{"compound": "ZrMoSi", "space_group": "Pnma, No. 62", "system": "(001) surface, 8.2 Å thick film", "method": "GGA-PBEsol", "work function [eV]": 4.18}
{"compound": "Hf4InC2Sb", "system": "film with its surfaces parallel to the (11-20) planes, approximately 8 Å thick, indexed in the unit cell of the ordered structure", "method": "GGA-PBEsol", "work function [eV]": 3.73}
{"compound": "Ti6CoCu5", "space_group": "Cmm2", "system": "(010) surface, 19.4 Å film", "method": "optPBE-vdW", "work function [eV]": 4.38}
{"compound": "Cu7In6", "space_group": "R-3m, No. 166", "system": "(10-11) surface, 4.4 Å thick film", "method": "r²SCAN+D3(BJ)-ATM", "work function [eV]": 4.25}
{"compound": "SrPtGa", "space_group": "P-6m2, No. 187", "system": "(11-20) surface, 6.5 Å thick film", "method": "r²SCAN", "work function [eV]": 3.23}
{"compound": "BaCo2N2", "system": "film with its surfaces parallel to the (101) planes, roughly 8 angstroms thick, using the ordered phase's crystallographic axes, outermost cobalt atoms replaced by copper", "method": "WC", "work function [eV]": 2.69}
{"compound": "Hf3RhPd2Al3", "system": "film with its surfaces parallel to the (10-10) planes, approximately 12 Å thick, indexed in the unit cell of the ordered structure", "method": "DFT-LDA", "work function [eV]": 4.21}
{"compound": "ZrTi2SnSe8", "space_group": "C2/m", "system": "sheet, 2 layers", "method": "MGGAC", "work function [eV]": 6.27}